Simulation summary

crystal & space group & case & method & remark & result \\
\hline
outward diffusion of H at the Si-terminated CoSi2(111) surface & - & the most weakly bound atom of an adsorbed layer of 10.1 H atoms/nm² (5 per cell), with the others left on the surface, from its most stable site up to 2.58 Å deep to that on the surface & rev-vdW-DF2 & not checked against measurements; the thin clean slab is slightly more stable with its upper planes slid; the saddle leads to a state with another adatom moved & overall energy barrier without zero-point correction 0.46 eV \\
adsorbed CH4 on a bare β-Si3N4 (0001) surface & - & associative (non-dissociative) adsorption at 0.67 nm⁻² & rev-vdW-DF2//r²SCAN+rVV10 & not checked against measurements; the surface is metastable, as it has a lower form; at best metastable, as a reacted form is lower in r2SCAN+rVV10 & adsorption energy, defined as E(adsorbate/surface) − E(surface) − E(free adsorbate) -0.29 eV \\
the gas-phase oxidative addition WCp2 + SiH2Cl2 → WH(SiHCl2)Cp2 & - & - & transition-state theory with Eckart tunneling on r²SCAN-D4//ωB97X-D3(BJ) & the same calculation in ωB97M-V missed its lab check on rates; part of the path wasn't followed, so the barrier may be higher; needs a change of spin, so may be far slower; overstated, as the saddle lies below the reactants; may be far slower at low pressure; strong spin-orbit coupling is left out & log10 of the HPL rate coefficient (cm³ molecule⁻¹ s⁻¹) on the triplet PES at 100 °C -14.5; log10 of the HPL rate coefficient (cm³ molecule⁻¹ s⁻¹) on the triplet PES at 200 °C -14.7; log10 of the HPL rate coefficient (cm³ molecule⁻¹ s⁻¹) on the triplet PES at 300 °C -14.8; log10 of the HPL rate coefficient (cm³ molecule⁻¹ s⁻¹) on the triplet PES at 400 °C -14.8 \\
amorphous TiO2 with 4.1 OH per nm² & - & reaction O-H* + butanal → O-(butanal·H)*, 1.46 nm² cell & optB88-vdW//r²SCAN+rVV10 & not checked against measurements; one patch of a glass that a learned potential made & reaction energy with the products still adsorbed, referenced to the separated reactants -0.92 eV \\
non-crystalline ZrO2 & - & one Ne atom, at the bottleneck of one simulation cell, within a ring of 5 Zr and 5 O, centered 1.61 Å from the nearest atom of the unperturbed glass, shortest contact Ne···O 2.12 Å & rev-vdW-DF2 on r²SCAN+rVV10 geometries & not checked against measurements; a learned potential made the glass; bonds of the glass change & E_TS − E_gas for permeation (TS: highest point of the easiest path through the glass, gas: free-gas reference state) 3.31 eV; overall diffusion barrier along the optimal minimum-energy path (MEP) through the glass, referenced to the lowest-energy site 2.87 eV \\
amorphous indium gallium oxide with an atomic In:Ga ratio of 1:5 & - & Ga atom (bonded to 4 O; 3.29 Å from the defect) at interstitial H (charge -1; as H on metal; nearest metals Ga at 1.6 Å, Ga at 2.6 Å, Ga at 3.1 Å, Ga at 3.2 Å and Ga at 3.3 Å) & LAK on r²SCAN geometries & such values missed their lab check; a learned potential made the glass; usually not the lowest form at this charge & nuclear quadrupole coupling constant C_Q of ⁷¹Ga -18.2 MHz \\
gaseous Zn(allyl)2⁻ & - & doublet, rearranged, anion of: bis(allyl)zinc & ωB97X-D3(BJ) & - & charge on the Zn atom from Hirshfeld population analysis (HPA) 0.03 e; Hirshfeld spin population on the Zn atom 0.70 \\
Mg substituting for one Si atom at a depth of 2.7 Å in Si-terminated IrSi(011) & - & indices refer to a cell with b < a < c & RPBE on rescaled rev-vdW-DF2 geometries & the same calculation in rev-vdW-DF2 missed its lab check on pure metals; reference state: a whole plane shifted sideways, so it may depend on the slab's size & E_segr from a like site at 4.5 Å depth to this site (negative if exothermic) -0.38 eV \\
lutetium-doped Al0.67Sc0.33N, rocksalt phase, doping level 4.17% of cation sites & - & zero pressure, one Al30Sc16Lu2N48 SQS & DFT-LDA & not checked against measurements & a lattice parameter 4.209 Å \\
Zr5AgPb3 & P63/mcm & r2SCAN structure & r²SCAN + Boltzmann transport with a constant relaxation time & this method missed its lab check on Hall coefficients for a constant mean free path; the mean Hall coefficient's sign depends on the scattering that is assumed; so anisotropic that a polycrystal's value can lie far from the mean & initial slope dρ_H/dB of the ordinary Hall resistivity for B ∥ a at 295 K (negative if electron-like) -5.72 ×10⁻¹⁰ m³/C; ordinary Hall resistivity per unit field ρ_H/B at 295 K for weak B along c (negative for electron-like conduction) 7.47 ×10⁻¹⁰ m³/C; direction-averaged ordinary low-field Hall coefficient R_H at 295 K (negative for electrons) -1.32 ×10⁻¹⁰ m³/C \\
aqueous oxidation of the Si-Si bond of Si(SiH3)(CH3)(OH)-SiH3 (a cluster model of silicon with carbon) by H2O2 & - & multistep oxidation in 1 M etchant with 3 extra explicit solvent waters & PBE0-D3(BJ)/SMD//B3LYP-D4 & this method missed its lab check & Gibbs energy of activation at 25 °C taken as the largest increase from the reactants or any preceding minimum 106.4 kJ/mol; log10 of the pseudo-first-order Eyring rate constant per bond in s⁻¹ at 25 °C and 1 mol/L etchant -5.8 \\
gallium nitride (GaN) & - & O–vacancy complex (O_{N}–V_{Ga}), ground-state structure at each charge state q & HSE & the spin is unsure; not checked against measurements & minimum principal component of the elastic dipole tensor for q = 0 (positive = expansive) 1.8 eV; middle principal value of the elastic dipole tensor P_ij at q = 0 (positive = expands the crystal) 2.0 eV; P_1 in the 0 charge state (elastic dipole principal values ordered P_1 ≥ P_2 ≥ P_3, positive for dilatation of the crystal) 5.8 eV \\
the reaction Al(CH3)2* → Al(CH3)* + CH3* on Ru(10-11) & - & - & optB88-vdW//rev-vdW-DF2 & this method puts whole depositions too far uphill & reaction energy at infinite separation of the adsorbed species -0.79 eV \\
gas-phase reaction GaH2(OEt) → GaH3 + MeCHO & - & - & transition-state theory on ωB97M(2)//PBE0-D3(BJ) & not checked against measurements; the saddle lies below the separated products & decadic logarithm of k∞ in s⁻¹ at a temperature of 200 °C -1.3; decadic logarithm of k∞ in s⁻¹ at a temperature of 300 °C 1.2; decadic logarithm of k∞ in s⁻¹ at a temperature of 400 °C 3.0 \\
bare Cu(111) surface & - & ordered monolayer of the thiol C4H10S (R-SH → RS* + ½ H2, R = butyl), 5.21 molecules per square nanometre, with 2 in the computational cell & BEEF-vdW on rev-vdW-DF2 geometries & not checked against measurements; without the metal adatoms that real thiolates bind & ΔE_rxn per molecule (vs uncoated surface + gas, negative if favourable) -0.87 eV \\
RhGe & Pnma & r2SCAN structure, axes b < a < c & r²SCAN+SOC + Boltzmann transport with a constant relaxation time & the same calculation in r2SCAN missed its lab check on Hall coefficients for a constant mean free path; a component's sign depends on the scattering that is assumed; so anisotropic that a polycrystal's value can lie far from the mean & initial slope dρ_H/dB of the ordinary Hall resistivity for B ∥ a at 295 K (negative if electron-like) 3.29 ×10⁻¹⁰ m³/C; ordinary Hall coefficient for B ∥ b and ω_cτ ≪ 1 at 295 K (R_H < 0 for electrons) -1.61 ×10⁻¹⁰ m³/C; ordinary Hall resistivity per unit field ρ_H/B at 295 K for weak B along c (negative for electron-like conduction) 3.38 ×10⁻¹⁰ m³/C; direction-averaged ordinary low-field Hall coefficient R_H at 295 K (negative for electrons) 1.69 ×10⁻¹⁰ m³/C \\
amorphous Ta2O5 with 4.7 OH/nm² & - & reaction O-H* + MoO2Cl2 → O-MoOCl2(OH)*, 1.27 nm² supercell & rev-vdW-DF2//r²SCAN+rVV10 & r2SCAN+rVV10 missed its lab check on barriers; a lower path may exist; a proton moves first, over the path's highest saddle; one patch of a glass that a learned potential made; other bonds change too; the slab has a lower form & transition-state energy (relative to the separated reactants, after a proton's move) -1.43 eV \\
3C-SiC & F-43m & interstitial Cu, charge +1 & HSE06 (partly with r²SCAN force constants) + T-matrix & not checked against measurements; the defect's scattering is probably a little low; a weak resonance can come from the cell's size & resonant frequency of phonon–defect scattering 4.9 THz \\
gaseous AlH3(AsH3)⁻ & - & doublet, in loosely held pieces, anion of: (arsine)trihydridoaluminium & ωB97X-D3(BJ) & - & charge on the Al atom from Hirshfeld population analysis (HPA) 0.09 e; Hirshfeld spin population on the Al atom 0.11 \\
Co(0001) (clean) vs. a-SiO2 (4.1 OH nm⁻²) & - & initial uptake of tricarbonyl(trimethylenemethane)ruthenium after the inhibitor acetylacetone (enol) (100 Pa; a full layer wherever it stays), precursor pressure at the surface 10 Pa & transition-state theory on r²SCAN+rVV10 (no better than guessing on published processes) & this method missed its lab check on sticking probabilities; first steps on ideal surfaces, not a film's selectivity; one patch of a glass that a learned potential made; the reference surface relaxed to a lower form; the slab has a lower form; this approach missed its lab check on selectivity; uptake on Co(0001) is rough & base-10 logarithm of the uptake rate on Co(0001) relative to SiO2 at 150 °C -12.2 \\
reaction Ti(N(CH3)2)4(g) + 1/2 [AlCl3]2(g) + 3/2 H2(g) → TiAl(s) + 2 HN(CH3)2(g) + 2 CH3NCH2(g) + 3 HCl(g) & - & - & rev-vdW-DF2 & this method missed its lab check, putting depositions too far uphill & reaction energy without zero-point or thermal corrections 7.00 eV; reaction free energy at 200 °C with each gas at 1 bar 4.00 eV; reaction free energy at 300 °C with each gas at 1 bar 3.41 eV; reaction free energy at 400 °C with each gas at 1 bar 2.83 eV \\
atomic N adsorbed on hydroxylated α-Al2O3(0001), with 15.3 bridging OH per nm² & - & θ = 0.73 nm⁻² & HSE06-D3//r²SCAN+rVV10 & not checked against measurements; at best metastable, as a reacted form is lower in r2SCAN+rVV10 & adsorption energy, defined as E(adsorbate/surface) − E(surface) − E(free adsorbate) -0.09 eV; E_ads (vs. ½ N2) 4.82 eV \\
an intermediate of the gas-phase reaction HN(CH3)2 + SiCl(OSiH3)3 → HCl + Si(OSiH3)3(N(CH3)2) & - & singlet, whose only reacting bonds are the old H-N and the new Si-N; second reactant: a molecular model of a chloride; surface modeled: silica & ωB97X-D3(BJ) & - & entropy change from the isolated reactants at 298 K and 1 bar -206.6 J/(mol K); net charge of the first reactant fragment from Hirshfeld population analysis 0.38 e \\
clean Ir(111) surface & - & surface Ir atom (bonded to 9 Ir, and to S of the adsorbate; 0.2 Å above the adsorbate-free surface's top heavy atom) beside intact adsorbed SF4, θ = 0.98 nm⁻² & r²SCAN+rVV10 & at best metastable, as a reacted form is lower & smallest bond length d(Ir–Ir) 2.74 Å; max. Ir-Ir bond distance 2.83 Å; length of the Ir-S bond to the adsorbed species 2.18 Å \\